DFT results

We ran r²SCAN on an In atom (bonded to 5 O at 2.04 to 2.23 Å) in amorphous In-Zn oxide (In:Zn = 1:1) (defect-free, quenched sample 1) (remark: such values missed their lab check, which had only other elements; a learned potential made the glass) and found that its ¹¹⁵In nuclear quadrupole coupling constant (C_Q) is -216 MHz and its quadrupole asymmetry parameter η is 0.70.
We ran r2SCAN on r2SCAN+rVV10 geometries on a C atom (in C10H24MoN3; bonded to N and 3 C; one of 2 alike) of reacted Mo(NtBu)2(NMe2)2 (split into C10H24MoN3 (on Mo) and C2H6N (on Mo)) on bare Mo(110) slab (at a coverage of 0.65/nm²) (remark: other products may be lower) and found that its Q_Bader of C (ground state) is 0.37 e, its C Bader charge (core-hole state, incl. hole charge) is -0.70 e and its screening electrons gained by the adsorbate with the core hole (Bader count, which overstates charge transfer) is 0.67.